DFT results

Q: What does DFT-r2SCAN give for NiO4Sb (I41md, #109)?
A: The shear elastic modulus is 94 GPa and the modulus of elasticity is 243 GPa.

Q: What does DFT-r2SCAN give for AsPtRh (P-62m, #189)?
A: The incompressibility is 194 GPa.